{"compound": "(0001) surface of β-Si3N4 bearing 6.0 NH2 and 6.0 NH per square nanometer", "system": "band of the scissor of NH2 bonded to Si (3 modes per cell) at the reacting site before the step N-H* + HfCp(NMe2)3 → N-Hf(C5H5)(NMe2)2* + HNMe2, 1.5 nm² cell", "method": "r²SCAN+rVV10", "remark": "such values missed their lab check in r2SCAN+rVV10", "intensity-weighted centroid of the harmonic frequencies [cm⁻¹]": 1529, "vibrational wavenumber in the harmonic approximation with hydrogen exchanged for deuterium [cm⁻¹]": 1145}
{"compound": "otherwise hydrogen-covered silicon (110) face", "system": "band of the umbrella of SiH3 bonded to Ge (2 modes per cell) at the reacting site after the step Si2H6(g) → SiH3* + SiH3* (at two bonded surface atoms (bare Ge and bare Ge)), 1.3 nm² cell", "method": "DFT-PBEsol", "remark": "the product may have lower forms", "intensity-weighted centroid of the harmonic frequencies [cm⁻¹]": 802}
{"compound": "a-SiO2 with 4.1 surface OH sites per nm²", "system": "band of the Si-O stretch of OH bonded to Si (mixed with the motion of the slab's own bonds; symmetric Si-O stretch of OH bonded to Si; the lower in wavenumber of 2 such; one mode per cell) at the reacting site after the step O-H* + SiMe3Cl → O-SiMe3* + HCl, 1.5 nm² cell", "method": "DFT-PBEsol", "remark": "such values missed their lab check in r2SCAN+rVV10; one small patch, and a learned potential made the glass; the product may have lower forms", "harmonic vibrational wavenumber ν̃ [cm⁻¹]": 930}
{"compound": "hydroxylated (-111) surface of monoclinic HfO2 with 2.3 terminal OH/nm² and 2.3 bridging OH/nm²", "system": "band of the O-H stretch of OH bonded to two Hf (one mode per cell) at the reacting site after the step OH* + CF3COOH → O2CCF3* + H2O, 1.3 nm² cell", "method": "DFT-PBEsol", "remark": "such values missed their lab check in r2SCAN+rVV10; the product may have lower forms", "harmonic vibrational wavenumber ν̃ [cm⁻¹]": 3697}